3C-silicon carbide (space group F-43m, cubic), Al_Si–Vac_C complex, 3C polytype, charge 0, spin 1/2, about Cs symmetry, nucleus: Si with 3 C at 1.86 to 1.91 Å, 3.22 Å from the atom with the most spin, mean of 2 alike
functional: HSE06
N↑ − N↓ in the atom's Voronoi cell: 0.108 electrons
s-projected spin magnetization within the atom's PAW sphere: 0.009 electrons
integrated p spin density inside the atomic PAW sphere: 0.027 electrons
d-orbital spin population in the atom's PAW sphere: 0.008 electrons

argutite (germania), Ir_Ge defect, total spin moment of 1 μB in the 0 charge state and 0 μB in the -1 charge state
functional: r²SCAN
remark: such energies were too low in their lab check
vertical photoionization energy for electron emission from charge state -1: 1.08 eV
vertical emission energy for radiative hole capture at charge state -1: 1.42 eV

a-InGaZnO (In:Ga:Zn = 1:1:2), O atom (bonded to 2 Ga and 1 Zn; 3.07 Å from the defect) (the lower in coupling of 2 such) at an O vacancy holding one H (charge +1; as H on metal; the missing O was bonded to 2 Ga and 1 Zn; nearest metals Ga at 1.7 Å, Zn at 2.1 Å, Ga at 2.4 Å, Zn at 3.5 Å and Zn at 3.6 Å)
functional: HSE06 on r2SCAN geometries
remark: such values missed their lab check; a learned potential made the glass
NQCC C_Q for ¹⁷O: 5.18 MHz

alpha-cristobalite SiO₂ (101) surface carrying 4.9 × 10¹⁴ single silanols/cm², band of the antisymmetric C-H stretch of CH3 bonded to Si (4 modes per cell) at the reacting site after the step O-H* + SiMe3(OEt) → O-SiMe2(OEt)* + CH4, supercell cross-section 1.6 nm²
functional: PBEsol
remark: not checked against measurements; the product may have lower forms; rough, from few k-points
IR intensity per cell summed over both in-plane directions: 11 km/mol

gas-phase dissociative ionization e⁻ + FeCpMe(CO)2 → FeMe(CO)2⁺ + Cp + 2 e⁻
functional: r2SCAN-D4//ωB97X-D3(BJ)
remark: not checked against measurements; a ground state's spin is unsure
thermodynamic threshold energy at 0 K: 11.59 eV

amorphous In-Ga oxide (In:Ga = 1:1), In atom (bonded to 5 O; 3.85 Å from the defect) at interstitial H (charge -1; as H on metal; nearest metals In at 1.8 Å, In at 2.2 Å, In at 2.5 Å, Ga at 3.0 Å and Ga at 3.2 Å)
functional: HSE06 on r2SCAN geometries
remark: such values missed their lab check, which had only other elements; a learned potential made the glass; usually not the lowest form at this charge; the sign means little, as η is near 1
quadrupole coupling constant C_Q of ¹¹⁵In: 101 MHz

reaction Si2Cl6* → 2 SiCl3* on Co/Si-terminated CoSi(100) precovered with 1.9 (EtCp) per nm², cell cross-section 1.56 nm^2
functional: harmonic transition-state theory on RPBE//rev-vdW-DF2
remark: the barrier may be far too high, as the top wasn't joined to the reactant; no saddle, as the path falls straight to the products; may be too fast, as any rise to the separated fragments isn't counted
log10 of the unblocked reaction probability per gas-surface encounter at 300 °C (no blocking by the layer): -26.2

bare Mo(110), band of the C-C stretch of CH3 bonded to C (mixed with the rock of CH3 bonded to C; the 2nd highest in wavenumber of 3 such; one mode per cell) at the reacting site after the step SiH3(NiPr2) → SiH3* + NiPr2*, 1.1 nm² cell
functional: r2SCAN+rVV10
remark: not checked against measurements; the product may have lower forms
IR intensity per cell with the field normal to the surface: 0.0 km/mol

gas-phase ligand exchange NbH3Cp2 + AlH3 → NbH4Cp + AlH2Cp
functional: ωB97X-D3(BJ)
TS entropy at 298 K and 1 bar relative to separated reactants (singlet pathway, step 1 of 2): -148.1 J/(mol K)
change in zero-point energy from the free reactants to the transition state of step 1 of 2 on the singlet surface: 9.1 kJ/mol

a shorted capacitor of polar (Pca21) Hf0.5Zr0.5O2 (111) between Ru(0001) electrodes, 6 cation planes thick, ordered alloy, hcp Ru strained to fit the film, abrupt single-domain model, polarization counted from cubic fluorite, with Mo in place of all the outermost cations and 1 O added for each outermost cation at its top interface, polarized away from the top interface
functional: r2SCAN+rVV10
remark: not checked against measurements
ΔΦBn (top interface, vs. stoichiometric interface): 0.68 eV

IrF6 adsorbed on Si-terminated IrSi(011) (axes b < a < c) precovered with 7.6 Si per nm², 1.57 nm² cell
functional: r2SCAN+rVV10//rev-vdW-DF2
remark: the same calculation in rev-vdW-DF2 missed its lab check on clean surfaces; the surface itself rearranges; an adsorbed state may be short-lived; it may split as it lands
chemisorption or physisorption energy (negative if bound): -6.53 eV

amorphous In-Ga-Zn oxide (In:Ga:Zn = 2:1:1), Ga atom (with a share of the trapped electrons; neighbours O at 1.85, 1.85 and 1.99 Å; nearest metal Ga at 2.41 Å; 1.76 Å from the defect) at an O vacancy with one H 2.2 Å away (charge -1; as H on metal; the missing O was bonded to 1 In and 2 Ga; the metals nearest to the vacant site are Ga at 1.0 Å, Ga at 1.8 Å, In at 2.7 Å, In at 3.0 Å and Zn at 3.4 Å)
functional: r2SCAN ΔSCF
remark: not checked against measurements; a learned potential made the glass; metals trap two of the electrons, and in HSE06 such forms are almost never as stable as charge +1; without the cell's charged background, about 0.2 eV higher per unit of positive charge
gallium 2p core-level binding energy minus its mean value in the film without defects: -0.55 eV

zero-bias junction of FE Hf₀.₅Zr₀.₅O₂(001) (Pca2_1) with N-terminated TiN(111) on both sides, ordered alloy, 10 cation layers thick, TiN (NaCl structure) strained to the film's in-plane lattice, single-domain state, abrupt interfaces, polarization zero at cubic fluorite
functional: r2SCAN+rVV10
remark: not checked against measurements; an electrode reconstructed
out-of-plane polarization at the film center normalized to the bulk value: 122 %

thermal ALD of Ti5Si3 on Si/Ti-terminated Ti5Si3(0001) from TiCl4, then SiH3N(CH3)2, doses: 10 Pa for 2 s then 100 Pa for 10 s, with 5 s purges
functional: a mean-field microkinetic model on r2SCAN+rVV10//rev-vdW-DF2 (worse than guessing on published processes)
remark: this model missed its lab check; some by-products' volatility is assumed; no growth of Ti5Si3, with solid SiC favoured; that may be false, as this functional puts deposition too far uphill
net Si loading per cycle at T = 300 °C: 0.00 atoms/nm²
net Ti loading per cycle at T = 300 °C: 0.00 atoms/nm²
net Si loading per cycle at T = 400 °C: 0.00 atoms/nm²
net Ti loading per cycle at T = 400 °C: 0.00 atoms/nm²

scission of the Si-N bond of SiH(OH)₂-NHSiH₃ (a Si3N4 model cluster) by H₂PO₄⁻ in aqueous solution, 3 added explicit waters, c(etchant) = 1 mol/L, along the associative path
functional: LC-ωPBE-D3(BJ)/SMD//B3LYP-D4
remark: this method missed its lab check
Gibbs free energy of the reactant complex relative to the separated reactants at 25 °C: 1.2 kJ/mol
ΔG‡(TS1) vs. separated reactants (Si–O formation, 25 °C): 54.8 kJ/mol
ΔG of the adduct intermediate with respect to the separate reactants at 25 °C: 3.7 kJ/mol
relative free energy of the product complex (PC) at 25 °C, with the sum of the isolated reactants set to zero: -26.3 kJ/mol

a-InGaZnO₄ (cooling rate 3 K/ps), In atom (bonded to 5 O; 3.36 Å from the defect) at interstitial H (charge +1; as a hydroxyl; nearest metals Ga at 2.4 Å, Zn at 2.5 Å, In at 2.6 Å, In at 3.1 Å and Zn at 3.1 Å)
functional: HSE06 on r2SCAN geometries
remark: such values missed their lab check, which had only other elements; a learned potential made the glass
quadrupole coupling constant C_Q of ¹¹⁵In: 224 MHz

InGaZnO4 (R3m) with Pb on 25% of the In sites (3.1×10²¹ cm⁻³), crystal with Ga and Zn in separate layers, periodic array of neutral dopants, at the undoped r2SCAN lattice, no spin-orbit coupling
functional: TASK on r2SCAN geometries
remark: not checked against measurements; its carriers are neither clearly free nor bound
calculated mean energy of the minority-spin in-gap impurity band above the valence band maximum: 2.20 eV
calculated bottom of the in-gap minority-spin impurity band, measured from the valence band maximum: 1.37 eV
calculated top of the minority-spin in-gap impurity band relative to the VBM: 2.49 eV
degree of filling of the minority-spin dopant band in the forbidden gap: 19 %
Pb contribution to the minority-spin impurity band in the band gap: 38 %
combined contribution of the sites adjacent to the Pb dopant to the spin-minority defect band in the gap: 53 %

thermal ALD of NiSi₂ on Si-terminated NiSi₂(111) using Ni(CH₂CHCH₂)₂ and then SiH₃Cl, doses: 10 Pa for 2 s then 100 Pa for 10 s, with 5 s purges
functional: a mean-field microkinetic model on rev-vdW-DF2 (worse than guessing on published processes)
remark: this model missed its lab check; growth from the precursor alone may be false; the model has no sink for the precursor's carbon, so any that stays limits growth; saturation is unsure, as dense layers rebuild the surface; no growth of NiSi2; that may be false, as this functional puts deposition too far uphill; not yet steady
net Ni loading per cycle at T = 100 °C: 0.00 atoms/nm²
net Si loading per cycle at T = 100 °C: 0.00 atoms/nm²

InN (space group P63mc) doped with 2.0×10²¹ cm⁻³ S (6.25% of the N sublattice), periodic dopants in the neutral charge state, lattice vectors of the r2SCAN-relaxed undoped host
functional: r²SCAN
remark: not checked against measurements
average linear lattice expansion if the cell were free to relax: 1.242 %
eigenstrain along the c axis: 1.606 %
relative change in lattice parameter perpendicular to c at zero stress: 1.060 %
ratio of linear lattice strain to dopant concentration, ε/N: 6.20 Å^3

Cr at the (11-21)[1-100] symmetric tilt grain boundary in hcp Ru, one solute atom per 0.84 nm²
functional: RPBE
remark: the same calculation in r2SCAN missed its lab check
solute binding energy at the most stable site relative to a substitutional site in bulk Ru, negative if bound: -0.19 eV

aqueous Si-Si bond oxidation reaction SiH(OH)₂-SiH₃ + H₂SO₅ (cluster model of silicon), extra explicit H2O: 3, etchant: 1 M and preassociated, oxidation: single-step
functional: ωB97M-V/C-PCM//B3LYP-D4
remark: this method missed its lab check
activation free energy at 25 °C (largest rise from the reactants or any earlier minimum): 79.6 kJ/mol
log10 of the pseudo-first-order Eyring rate constant per bond in s⁻¹ at 25 °C and 1 mol/L preassociated etchant: -1.1

an O vacancy near the interface of HfO2/SiO2 on Si(001) (model 2), 0.1 Å into the amorphous SiO2 from interface 3, the second interface of SiO2 with HfO2, at a site bonded to 1 Hf + 1 Si, Fermi level at the VBM of Si, against O2 molecules
functional: HISS
remark: one site in one model; a nearby site is lower; a lower state of another sort isn't counted; includes a wider rearrangement of the stack; not converged with the cell's size; not checked against measurements
formation energy of the +2 charge state: 4.53 eV

monoclinic hafnia (space group P2₁/c, monoclinic), Ca_Hf–Ti_Hf complex, charge state -1, total spin 1/2, approximate point group C1
functional: HSE06
remark: this charge is never the stable one
total spin-up minus spin-down population of the Ca atoms: 0.01 electrons
total spin-up minus spin-down population of the Hf atoms: -0.02 electrons
total spin-up minus spin-down population of the O atoms: 1.04 electrons
total spin-up minus spin-down population of the Ti atoms: -0.02 electrons

hydroxylated m-ZrO₂(001) (7.5 bridging OH/nm²) after adsorption of 0.9 HCl/nm², 1.07 nm^2 surface supercell
functional: HSE06//r2SCAN+rVV10
vacuum level offset between the modified and unmodified surfaces (modified minus unmodified), referenced to the bulk-like region of the slab: 0.04 eV